When BeAlF5 in P4/n is calculated with r2SCAN, the shear modulus is 64 GPa and the Young's modulus is 143 GPa.
When trigonal MgTa2O6 in P321 is calculated with r2SCAN, the shear modulus is 114 GPa and the Young's modulus is 290 GPa.
When RbDyS2 in R-3m is calculated with r2SCAN+rVV10, the shear modulus is 31 GPa and the Young's modulus is 77 GPa.
We ran r2SCAN on Ru2NbGe in I4/mmm and found that its shear modulus is 83 GPa and its Young's modulus is 224 GPa.
When Sc3C2 in C2/m is calculated with r2SCAN, the shear modulus is 69 GPa and the Young's modulus is 169 GPa.
When cubic LaSCl in F-43m is calculated with r2SCAN+rVV10, the shear modulus is 24 GPa and the Young's modulus is 65 GPa.
We ran r2SCAN on orthorhombic MgScReN4 in Cmcm and found that its shear modulus is 75 GPa and its Young's modulus is 193 GPa.
We ran r2SCAN on tetragonal Ba5Nb16O25 in I4/mmm and found that its shear modulus is 105 GPa and its Young's modulus is 265 GPa.
We ran r2SCAN on monoclinic InWO4F in C2/c and found that its shear modulus is 24 GPa and its Young's modulus is 57 GPa.
When rhombohedral Sc2CuAl3 in R-3m is calculated with r2SCAN, the shear modulus is 71 GPa and the Young's modulus is 172 GPa.
When orthorhombic LaPd3Si in Imma is calculated with r2SCAN, the shear modulus is 29 GPa and the Young's modulus is 79 GPa.
We ran r2SCAN+rVV10 on trigonal CdCl2 in P-3m1 and found that its shear modulus is 11 GPa and its Young's modulus is 29 GPa.